DFT results

crystal  symmetry  case  theory  remark  result  measured
CdBrI  -  nanosheet, +0.8% in-plane biaxial strain  GGA-PBEsol  doubtful  E_vac − E_CBM 3.93 eV  -
PdNiGe2  P21/m  -  vdW-DF-cx  -  V/N 14.9 Å3/atom  -
spinel MgAl2S4  -  -  GGA-PBEsol  -  lattice constant a 10.16 Å; D_calc 2.614 g/cm3; nearest-neighbor distance averaged over all atoms 2.415 Å; min. Al–1NN distance 2.425 Å; distance from Al to its farthest first-shell neighbor 2.425 Å  -
CoAg  P3m1  -  optB88-vdW  -  theoretical band gap 0.00 eV  -
PrNi2B2C  I4/mmm  -1.2% biaxial strain in the (110) plane  GGA-PBEsol  -  out-of-plane strain ε_⊥ for the (110) orientation 1.184 %  -
In2AlGaO6  R3  -  HSE06@PBE  -  theoretical minimum direct band gap 3.926 eV  -
Li2MgNb2O7  I4/mmm  -  GGA-PBE  -  D_calc 3.943 g/cm3; nearest-neighbor distance averaged over all atoms 2.029 Å; lattice constant a 3.931 Å; lattice parameter c 18.31 Å; average nearest-neighbor distance at the 12-coordinate Mg site 2.691 Å  -
TiO2  P3121  -0.5% strain applied along the [0001] axis  rSCAN  -  electron effective mass 1.22 m0  unstrained TiO2 (anatase, I41/amd): electron mass = 1 m_e (single crystal)